| compound | space group | system | method | lattice constant a [Å] | lattice constant c [Å] | density [g/cm³] | mean distance to the nearest neighbour [Å] | mean distance from the Se site to its 4 nearest neighbours [Å] |
|---|---|---|---|---|---|---|---|---|
| rhombohedral MgZnSe₂ | R3m | pressure: 0.5 GPa | GGA-PBEsol | 4.073 | 20.08 | 4.276 | 2.467 | 2.500 |